Hg6ZnSeTe6 (R3m) (+2% (0001) biaxial strain, out-of-plane dimension fixed) was studied in Stillinger-Weber (force field), where its strain-induced change in total energy equals 8.243 meV atom⁻¹ and its mean in-plane stress (negative in compression) equals 1.980 GPa. Sn2Ge2SeSTe2 (Pm) (-1.5% (001) biaxial strain) was studied in r2SCAN+rVV10 (remark: doubtful), where its strain-induced change in total energy equals 3.106 meV atom⁻¹.